formula	space group	system	method	remark	result
Pb5S2Se2Te	I4mm	-	DFT-PBEsol	-	hole mass (harmonic mean over directions) 0.201 m_e
WMoO6	P4cc, tetragonal	ε_biax = +1% in the (001) plane, all other strains zero	DFT-PBE	-	hole mass (harmonic mean over directions) 4.725 m_e; energy relative to the unstrained cell 1.290 meV/atom; mean in-plane stress, positive in tension 1.444 GPa
InScNP	P3m1	-	DFT-PBE	-	hole mass (harmonic mean over directions) 0.325 m_e; shear modulus (Hill average) 30.24 GPa; Young's modulus (Hill average) 81.27 GPa; elastic constant C11 141.8 GPa; elastic constant C12 72.05 GPa
HfSiO4	Cmmm, orthorhombic	-	WC	-	hole mass (harmonic mean over directions) 1.672 m_e
In5Al3N8	P3m1, trigonal	-	DFT-PBE	-	hole mass (harmonic mean over directions) 0.268 m_e
MgCdZnSe3	P3m1, trigonal	same cell size and shape as MgCdZnS3	DFT-r2SCAN	-	hole mass (harmonic mean over directions) 0.382 m_e
In2Ga2AlAs5	C2, monoclinic	-	DFT-PBEsol	doubtful: the gap is so narrow that the bands may be inverted	hole mass (harmonic mean over directions) 0.059 m_e
scheelite-type KO4I	-	same cell size and shape as KO4Br	DFT-PBEsol	doubtful	hole mass (harmonic mean over directions) 7.153 m_e
InAlSb2	Cm, monoclinic	uniaxial strain ε = +2% along [001]	DFT-PBE	-	hole mass (harmonic mean over directions) 0.094 m_e
MgZnSe2	P3m1, trigonal	uniaxial strain ε = +2.25% along [11-20]	DFT-r2SCAN	-	hole mass (harmonic mean over directions) 0.415 m_e; energy relative to the unstrained cell 2.249 meV/atom; uniaxial stress, positive in tension 1.288 GPa
PbSrTi2O6	I-42m, tetragonal	-	DFT-PBE	doubtful	hole mass (harmonic mean over directions) 1.132 m_e
Bi2FeAlO6	R-3, rhombohedral	biaxial ε_∥ = +1%, (0001) plane	DFT-PBEsol	doubtful	hole mass (harmonic mean over directions) 2.827 m_e